Formula	Case	Functional	Remark	Result
amorphous oxide with a metal composition of In:Ga:Zn = 10:1:1	O atom (neighbours Ga at 1.87 Å (which has 4 O), In at 2.11 Å (4 O), In at 2.15 Å (5 O); 2.5 Å from the defect) at an O vacancy (charge 0; the missing O was bonded to 3 In; nearest metals In at 1.8 Å, In at 2.3 Å, In at 2.3 Å, In at 3.1 Å and In at 3.6 Å)	HSE06 on r²SCAN geometries	such values missed their lab check; a learned potential made the glass; it may ionize in a larger cell	¹⁷O quadrupole coupling constant (C_Q) 3.80 MHz; asymmetry ηQ of the quadrupole coupling tensor 0.54
HfF4 (amorphous)	reaction Hf* + F* + Sn(acac)2(g) → Hf(acac)* + SnF(acac)(g) at a top Hf atom (originally bonded to 6 F), surface unit cell of 1.39 nm²	ωB97M-V//r²SCAN+rVV10	not checked against measurements; one site of one small amorphous model	ΔE_uptake of the ligand -1.15 eV
SiCl(ads) layer on NiSi(010) (Ni/Si-term., b < a < c)	1.16 nm² surface supercell	RPBE//rev-vdW-DF2	not checked against measurements	average formation energy per adsorbate at a coverage of 0.9 nm⁻², relative to gas-phase SiH4, HCl and H2 -1.42 eV; average formation energy per adsorbate at a coverage of 6.9 nm⁻², relative to gas-phase SiH4, HCl and H2 -1.40 eV; average formation energy per adsorbate at a coverage of 7.8 nm⁻², relative to gas-phase SiH4, HCl and H2 -1.15 eV; average formation energy per adsorbate at a coverage of 8.7 nm⁻², relative to gas-phase SiH4, HCl and H2 -0.91 eV
the gas-phase dissociative electron attachment e⁻ + GaH2(NHtBu) → GaH2 + NHtBu⁻	-	r²SCAN-D4//ωB97X-D3(BJ)	not checked against measurements	thermodynamic threshold energy at 0 K 2.89 eV